I-42m Ag2ZnSnS4(103) on I-42d CuGaSe2(103) / r²SCAN+rVV10 with HSE06 band edges / VBO (Ag₂ZnSnS₄ − CuGaSe₂): -0.513 eV / CBO (Ag₂ZnSnS₄ − CuGaSe₂): -0.552 eV
film of orthorhombic ScAlN₂(110) [wurtzite (10-10)] on cubic InAs(110) / r²SCAN+rVV10 with HSE06 band edges / VBO (ScAlN₂ − InAs): -2.02 eV / CBO (ScAlN₂ − InAs): 1.90 eV